Computed values

| Crystal | System | Method | Remark | ⁶⁹Ga isotropic hyperfine coupling constant [MHz] | ⁶⁹Ga principal HFCC (smallest in magnitude) [MHz] | Gallium-69 principal hyperfine parameter A of intermediate magnitude [MHz] | Largest-magnitude principal value of the ⁶⁹Ga hyperfine tensor [MHz] |
|---|---|---|---|---|---|---|---|
| amorphous InGaZnO4 (cooled at 3 K/ps) | Ga atom (neighbours O at 1.83, 1.87, 1.88 and 1.91 Å; nearest metal Zn at 2.98 Å; 4.57 Å from the defect) at an O vacancy (charge +1; the missing O was bonded to 2 Ga and 2 Zn; nearest metals Ga at 1.8 Å, Zn at 2.0 Å, Zn at 2.3 Å, Ga at 2.4 Å and Ga at 3.6 Å) | r2SCAN | not checked against measurements; a learned potential made the glass; this method's Ga and In couplings were 30 to 70% too small in two measured radicals; the isotropic part lacks core polarization; this form is never the stable one in HSE06 | 64.4 | 62.0 | 62.2 | 68.9 |
| a-Ga$_{2}$O$_{3}$ | Ga atom (neighbours O at 1.82, 1.83, 1.85 and 1.85 Å; nearest metal Ga at 2.96 Å; 2.15 Å from the defect) at an O vacancy holding one H (charge 0; as H on metal; the missing O was bonded to 3 Ga; nearest metals Ga at 2.2 Å, Ga at 2.4 Å, Ga at 2.6 Å, Ga at 3.1 Å and Ga at 3.3 Å) | r2SCAN | not checked against measurements; a learned potential made the glass; this method's Ga and In couplings were 30 to 70% too small in two measured radicals; the isotropic part lacks core polarization; this form is never the stable one in HSE06 | -13.9 | -13.6 | -13.9 | -14.3 |